DFT results

We ran RPBE//rev-vdW-DF2 on *CO2 → *CO + *O on Ir(111) predosed with carbon to 3.9 atoms nm⁻² (1.03 nm² of surface per periodic cell) (remark: not checked against measurements; the search may have missed a lower arrangement of the layer) and found that its reaction energy with each species adsorbed separately is 0.28 eV.
We ran r²SCAN on the Σ7 (21-30)[0001] symmetric tilt grain boundary in hcp Zr (remark: not checked against measurements; r2SCAN puts another bulk phase lower; a lower structure may exist; the work of separation may be too high; may not be converged; may depend on the cell's size) and found that its work of separation of the interface is 3.18 J m⁻².